First-principles data

Task: estimate the LC-ωPBE-D3(BJ)/SMD//B3LYP-D4 result for the Ge–Si bond oxidation reaction between Ge(OH)₃-SiH₃ (cluster representation of SiGe) and the aqueous H₂O₂/HCl system (3 more explicit waters, c(etchant) = 1 mol/L, etchant preassembled, oxidation in multiple steps) (remark: this method missed its lab check; no saddle was found, so a constrained structure stands in for it).
Answer: Gibbs energy of the first transition state relative to the separated reactants (Si-O forms, Ge-Si breaks and H transfer, 25 °C) 28.5 kJ/mol and G_rel of the 3rd TS (Si-O bond-breaking step, T = 25 °C, zero at isolated reactants) 31.0 kJ/mol

Q: What does ωB97M-V/C-PCM//B3LYP-D4 give for the aqueous cleavage of the Ti-N bond of Ti(OOH)(OH)2-NHTi(OH)3 (a cluster model of titanium nitride in peroxide) by OH⁻ (3 more waters included explicitly, 1 mol dm⁻³ etchant, proceeds by hydrolysis) (remark: this method missed its lab check; includes the metal's uptake of water; the metal may hold too few waters; forms with a further bridge, which can be much lower, were left out)?
A: The relative Gibbs energy of the pre-reactive complex (25 °C, separated reactants as zero) is -54.3 kJ/mol.

Task: estimate the LAK on r2SCAN geometries result for an H atom (neighbours In at 2.07 Å (which has 5 O), In at 2.12 Å (4 O), In at 2.14 Å (4 O); nearest O at 2.73 and 2.73 Å) at an O vacancy holding two H (charge +2; as one H on metal and a hydroxyl; the missing O was bonded to 3 In; nearest metals In at 2.1 Å, In at 2.1 Å, In at 2.2 Å, In at 3.0 Å and In at 3.5 Å) in a-InGaZnO (In:Ga:Zn = 4:1:1) (remark: such values missed their lab check, which had only other elements; a learned potential made the glass; the structure isn't a minimum in HSE06).
Answer: ²H quadrupole coupling constant C_Q -0.029 MHz and quadrupole asymmetry parameter η 0.67

Q: What does HSE06 ΔSCF on r2SCAN+rVV10 geometries give for an S atom (in a molecule with no bond to the surface; bonded to 2 C; accepting an H bond from O) of intact adsorbed Et2S on α-cristobalite SiO2(101) with 4.9 single silanols per nm² (coverage 0.61 per nm²) (remark: not checked against measurements)?
A: The core-level S 2p3/2 binding-energy shift (relative to S bonded to 2 C in gaseous Et2S) is 0.06 eV.

Q: What does HISS give for a •C≡Si3 center with H added close to the SiO₂/4H-SiC{0001} interface of model 4 (4H-SiC(0001̄) C-face/SiO₂, interface no. 2, 0.9 Å on the semiconductor side) (remark: one site in one model; a lower structure may be missing; the same calculation in HSE06 missed its lab check)?
A: The energy released on binding a free H atom, with the defect in charge state 0 both before and after is 4.44 eV, the binding energy of H relative to the gas-phase atom (Fermi energy at the valence-band maximum of 4H-SiC, positive if favourable) is 4.44 eV, the binding energy relative to an isolated H atom with the Fermi level at midgap of 4H-SiC (positive = bound) is 4.44 eV and the H removal energy referenced to the free atom at EF = Ev + Eg of 4H-SiC (positive if bound) is 2.95 eV.

Q: What does HSE give for Ti on Mg's site in Mg3CdTe4 [P-43m] (an ordered alloy) (remark: this method missed its lab check)?
A: The lowest stable charge state is 0.00 e.

Task: estimate the r2SCAN+rVV10 result for an Al atom (in C4H10AlO; bonded to O and C, and to 2 N and 2 Ti of the surface) of the adsorbed product of the step AlMe2(OiPr) → AlMe(OiPr)* + Me* on clean TiN(100) surface (coverage 0.86 × 10¹⁴ cm⁻²) (remark: the program warned about the relaxation's electronic state; the product may have lower forms).
Answer: bond length d(Al-O) 1.73 Å, bond length d(Al-C) 1.95 Å, distance from Al to the nearest surface N atom 1.99 Å, max. Al-N bond length (adsorbate-substrate) 2.06 Å, distance from Al to the nearest surface Ti atom 2.51 Å and max. Al-Ti bond length (adsorbate-substrate) 2.52 Å

Task: estimate the HSE06 (partly with r2SCAN force constants) + T-matrix and Boltzmann transport result for Bi_Ga in GaN (+2 charge state, 1 × 10²⁰ defects per cm³, excluding phonon scattering by free carriers) (remark: the same calculation in r2SCAN missed its lab check on dopants that give free carriers; the defect's scattering is probably a little low; from a small supercell, whose images affect the defect strongly).
Answer: κL (⊥ c, 300 K) 94.2 W m⁻¹ K⁻¹ and κL ∥ c at room temperature 89.6 W m⁻¹ K⁻¹

Q: What does rev-vdW-DF2 give for the O₂* → 2O* step on Rh(211) precovered with methylcyclopentadienyl (MeCp) at 1.7 per nm² (supercell area of 1.78 nm²) (remark: this method missed its lab check on clean surfaces' barriers; the layer has a lower arrangement that the search missed; counts from the reactant's rearranged layer; the top may be too high, as its layer is in a higher form than the reactant's; any barrier to entering the layer is left out)?
A: The apparent activation barrier, referenced to the gas-phase reactant is -2.19 eV.

Q: What does rev-vdW-DF2 give for the band of the antisymmetric C-H stretch of CH3 bonded to O (2 modes per cell) at the reacting site before the step OMe* + H* → MeOH (earlier: MeOH dissociates at a bond to H) on bare Mo(110) (1.1 nm² cell) (remark: not checked against measurements)?
A: The IR band intensity per simulation cell (electric field along the surface normal) is 0.1 km/mol.

Task: estimate the r2SCAN+rVV10 result for polar orthorhombic (Pca21) Hf₀.₇₅Zr₀.₂₅O₂ with Ba on 3.12% of the cation sites and compensating vacancies on 1.56% of the O sites (σ = 0, Hf₂₃Zr₈BaO₆₃ SQS (one configuration), homogeneous P reversal through P4_2/nmc) (remark: this method missed its lab check; real films switch at far lower fields).
Answer: forward-switching intrinsic Ec, from the steepest gradient of the energy–polarization path 14.1 MV/cm and intrinsic coercive field from the maximum slope of the switching path, backward 7.9 MV/cm

Task: estimate the r2SCAN with HSE06 band edges result for Cᵢ in monoclinic Ga₂O₃ (remark: a lower state may be missing).
Answer: lowest stable charge state -2 e